With MACE-MPA-0 (machine-learned potential), we obtain for trigonal Co1 Ni1 Sn2 (space group No. 164) an elastic modulus C44 of 72.92 GPa, a Poisson's ratio from the Hill-averaged bulk and shear moduli of 0.340, a polycrystalline P-wave velocity of 4.435 km/s, a polycrystalline shear wave velocity of 2.183 km/s and a Debye temperature from elastic constants of 281.7 K.